Compound; Symmetry; Case; Functional; Remark; Result; experiment
MgLaSi2; I41/amd; (110) surface, 4.5 Å film; hybrid DFT (HSE06); doubtful: it includes the strain energy of another functional's geometry; E_surf 1.07 J m⁻²; -
A15 Nb3Sn; Pm-3n; Y substituting for Nb, 1 in 24; MS-B86bl; -; D(E) averaged from about 0.4 eV below to about 0.4 eV above EF 1.091 states/eV per atom; -
Sr₂CdBiSb; Cmc2₁, orthorhombic; -; hybrid DFT (HSE06); -; calculated E_gap 0.73 eV; -
rock-salt InP; -; Sb incorporated on the P sublattice (Sb_P), sublattice concentration 1/16; hybrid DFT (HSE06); -; substitution energy 0.47 eV; -
SrNiSi₂; R3̄m, rhombohedral; -; DFT (LDA); -; D(E) averaged from about 0.4 eV below to about 0.4 eV above EF 0.367 states/eV per atom; -
MnSbTe; P3m1, trigonal; ultrathin sheet, 2 ML; rev-vdW-DF2+SOC; -; net magnetization 0.93 μ_B/atom; -
C15 TaV2; Fd-3m; Bi substituting for Ta, 12.5% Bi; DFT-PBEsol; -; D(E) averaged from about 0.4 eV below to about 0.4 eV above EF 1.089 states/eV per atom; -
Ga2NP; Pmc21; (110) surface, 12.1 Å film; DFT (r2SCAN); -; E_surf 0.75 J m⁻²; -
NaHgPO4; Cmcm; Si substituting for P, 1 in 4; DFT-PBEsol; -; "total magnetization of the cell 0.999 μB; highest spin moment of any atom 0.189 μB"; -
NiIn₂Te₄; I4̄, tetragonal; neutral Te on the In site (Te_In) (site 1 of 2), simulation box of 35 atoms; AM05; -; D(E) averaged from about 0.4 eV below to about 0.4 eV above EF 0.703 states/eV per atom; -
W₂TiMoTe₈; Pmm2, orthorhombic; Sb incorporated on the Ti sublattice (Sb_Ti), sublattice concentration 1/4; rVV10; -; D(E) averaged from about 0.4 eV below to about 0.4 eV above EF 0.419 states/eV per atom; -
BiInTe₃; P2₁/m, monoclinic; -; r2SCAN+D3(BJ); -; average volume per atom 39.6 Å³/atom; -
PtPd5; C2/m; (010) surface, 12.4 Å film; TM; -; D(E) averaged from about 0.2 eV below to about 0.2 eV above EF 2.179 states/eV per atom; -
Ba₂Rh₃PdSb₄; C222, orthorhombic; Ge incorporated on the Sb sublattice (Ge_Sb) (site 2 of 3), sublattice concentration 1/12; PET-OMAD-S (machine-learned potential); -; substitution energy 0.20 eV; -
Ba₂RhNi; R3m, rhombohedral; (112̄0) face, slab thickness = 4.2 Å; r2SCAN+rVV10; -; net magnetization 0.22 μ_B/atom; -
HfTi3Bi2P2; P3m1; (11-20) surface, 9.2 Å film; BEEF-vdW; -; D(E) averaged from about 0.2 eV below to about 0.2 eV above EF 0.598 states/eV per atom; -
Mg4SnSe3Te2; Cm; -; DFT-PBEsol; -; average volume per atom 23.7 Å³/atom; -
Zr₄GaSi; P4/mcc, tetragonal; -; DFT-PBEsol; -; formation energy per atom -0.68 eV/atom; -
MgSn₄ZnO₆; Cm, monoclinic; ultrathin sheet, 1L nanosheet; HSE06+D3; -; calculated minimum direct band gap 3.264 eV; -
VMoB₂; Pmc2₁, orthorhombic; -; r2SCAN+SOC; -; "D(E) averaged from about 0.4 eV below to about 0.4 eV above EF 0.445 states/eV per atom; ΔH_mix relative to VB (Pnma) and MoB (Pnma) -24.63 meV/atom"; -
orthorhombic MgSiN2; Pna21; Mn substituting for Si, 1 in 8; DSH; -; "calculated width of the largest electronic gap close to EF 3.267 eV; calculated energy of the lowest unoccupied state relative to the highest occupied state 3.267 eV; total magnetization of the cell 3 μB; highest spin moment of any atom 3.086 μB"; undoped MgSiN2 (Pna21): band gap = 5.6 eV (X-ray emission and absorption)
Ti5Mo; P-1; (110) surface, 10.5 Å film; DFT (LDA); -; D(E) averaged from about 0.2 eV below to about 0.2 eV above EF 1.553 states/eV per atom; -
WMoCuAl₉; P312, trigonal; Ga incorporated on the Al sublattice (Ga_Al) (site 4 of 4), sublattice concentration 1/27; hybrid DFT (HSE06); -; substitution energy 0.27 eV; -
CdHgTe2; P21/c; neutral Te vacancy (site 2 of 2), 32-atom cell; GW (G0W0 from r2SCAN); -; "calculated width of the largest electronic gap close to EF 1.369 eV; calculated energy of the lowest unoccupied state relative to the highest occupied state 1.369 eV"; -